Calculated properties

Calculations on a freestanding sheet of ordered Zr0.5Ti0.5Se2 with DFT-LDA (remark: doubtful: it includes the strain energy of another functional's geometry) yield a ΔE_f of -1.2 eV per atom.